Simulation summary

Calculations on a surface Zn atom (bonded to 2 O, and to 2 F of the adsorbate; 0.2 Å above the adsorbate-free surface's top heavy atom) beside intact adsorbed MoF6 on clean wz-ZnO(10-10) surface (at a coverage of 0.75/nm²) with PBEsol ΔSCF on r²SCAN+rVV10 geometries (remark: its lab check passed, but had no case like this; at best metastable, as a reacted form is lower; a bond of the surface opens) yield a core-level Zn 2p3/2 binding-energy shift (relative to the substrate's own line) of 0.86 eV.